First-principles data

In4Si3GeO14 in Pm
functional: DD-r2SCANH
computed smallest direct gap: 5.582 eV

AgAs2Se2Tl3 in P-4m2, tetragonal
functional: DFT (PBEsol)
lowest optical phonon at the zone centre (negative if imaginary): 23.37 cm⁻¹

Bi2O6SrZr in R3, rhombohedral, under 2 GPa pressure
functional: DFT (PBEsol)
static dielectric constant: 35

CuRu2W in Ama2, orthorhombic
functional: MACE-MPA-0 (machine-learned potential)
bulk modulus: 287 GPa

Au2NiZn in Pmmm, orthorhombic
functional: r2SCAN meta-GGA
lattice constant a: 2.899 Å
lattice constant b: 3.507 Å
lattice constant c: 5.776 Å
density: 14.65 g/cm³
mean distance to the nearest neighbour: 2.686 Å

Au4CaMg3 in P4/mmm, tetragonal
functional: DFT (PBEsol)
formation energy: -0.6 eV per atom

C2N2Nb3Zr in P3m1, trigonal
functional: DFT (PBEsol)
lowest optical phonon at the zone centre (negative if imaginary): 87.30 cm⁻¹
resistivity from phonons at 300 K (in the basal plane): 40.46 μΩ cm
resistivity from phonons at 300 K (along c): 449.5 μΩ cm
electron-phonon coupling constant λ: 0.695
electrons' mean free path at 300 K: 2.361 nm

barium trisulfide in P-421m, tetragonal
functional: DFT (PBEsol)
density: 4.099 g/cm³
mean distance to the nearest neighbour: 2.357 Å
lattice constant a: 6.793 Å
lattice constant c: 4.099 Å
mean distance from the S site to its first shell of neighbours: 2.082 Å
expt.: density = 3.94 g/cm³ (single crystal, X-ray density, X-ray diffraction), a = 6.871, c = 4.168 Å (single crystal, X-ray diffraction)